DFT results

According to PBEsol, ordered Hf0.5Zr0.5C (space group Cm) has a density of states within about 0.4 eV of the Fermi energy of 0.150 states/eV per atom.

According to LDA, NiZnSn2 (space group P-3m1) (P = 5 GPa) has a density of states within about 0.2 eV of the Fermi energy of 0.346 states/eV per atom and a Fermi velocity averaged over the Fermi surface of 9.534 10⁵ m/s.

According to PBEsol, CsCl-type AuLi (space group Pm-3m) (on the lattice of AuZn) has a density of states within about 0.2 eV of the Fermi energy of 0.240 states/eV per atom, a Fermi velocity averaged over the Fermi surface of 11.09 10⁵ m/s, a C11 of 46.73 GPa, a C12 of 54.99 GPa and a C44 of 40.19 GPa.

At the PET-MAD-S 1.6+D3(BJ) (machine-learned potential) level, AlBNAs (space group P-6m2) (remark: doubtful: it relaxed to a cell whose proportions differ from the given one's by over 8%) shows an average volume per atom of 15.8 Å3/atom.

At the r²SCAN+D3(BJ) level, ordered AlSe0.75S0.25 (space group P3m1) (using the Ga4Se3S cell parameters) shows an orientationally averaged effective hole mass (harmonic average) of 0.490 m_0.

According to HSE06, Ge3TiO8 (space group P2/m) has a calculated minimum direct energy gap of 3.096 eV.

At the MACE-MPA-0+D3(BJ) (machine-learned potential) level, ordered MoS0.25Se0.25Te1.5 (space group Pm) (-1% strain applied along the [010] axis) shows an average volume per atom of 23.1 Å3/atom.

According to LDA, γ-CuI (space group F-43m) has an enthalpy of formation of -0.33 eV per atom. Experimentally, it has a formation enthalpy of -67.8 kJ/mol (298.15 K).